{"formula": "ordered ZrSe₁.₅Te₀.₅", "sg": "Cm", "case": "freestanding sheet, 1L", "xc": "DFT (LDA)", "remark": "doubtful: it includes the strain energy of another functional's geometry", "formation energy [eV per atom]": -1.20}